| formula | system | theory | remark | result |
|---|---|---|---|---|
| amorphous indium gallium oxide with an atomic In:Ga ratio of 1:5 | O atom (bonded to 3 Ga; 2.45 Å from the defect) at an O vacancy with two H 4.0 and 5.8 Å away (charge +2; as one H on metal and a hydroxyl; the missing O was bonded to 3 Ga; the metals nearest to the vacant site are Ga at 2.1 Å, Ga at 2.2 Å, Ga at 2.6 Å, Ga at 2.8 Å and Ga at 3.0 Å) | r²SCAN | such values missed their lab check; a learned potential made the glass; includes a lasting rearrangement of the glass | C_Q (e²qQ/h) of ¹⁷O 5.54 MHz; electric field gradient asymmetry parameter 0.56 |
| amorphous indium zinc oxide with an atomic In:Zn ratio of 1:5 | O atom (bonded to 2 In and 2 Zn at 2.01 to 2.32 Å), defect-free, quenched sample 4 | LAK on r²SCAN geometries | such values missed their lab check; a learned potential made the glass | C_Q (e²qQ/h) of ¹⁷O 3.35 MHz |